Calculations on the band of the O-H stretch of hydrogen-bonded OH bonded to Si (the higher in wavenumber of 2 such; 2 modes per cell) at the reacting site after the step O-H* + SiMe3Cl → O-SiMe3* + HCl on amorphous SiO2 with 4.1 OH per nm² (1.5 nm² cell) with GGA-PBEsol (remark: one small patch, and a learned potential made the glass; the product may have lower forms) yield an average length of the stretching bonds of 0.991 Å.

With r2SCAN+rVV10, we obtain for the band of the Si-Si stretch of SiH3 bonded to Si (mixed with the motion of the slab's own bonds; Si-Si stretch of SiH2 bonded to two Si; one mode per cell) at the reacting site before the step Si2H5* → SiH* + SiH4(g) (at two bonded surface atoms (Si-Si2H5 and Si-H)) on otherwise H-terminated Si(110) (1.3 nm² supercell) an average length of the stretching bonds of 2.340 Å and an interatomic force constant along the bond axis, from the Cartesian Hessian of 9.3 eV/Å².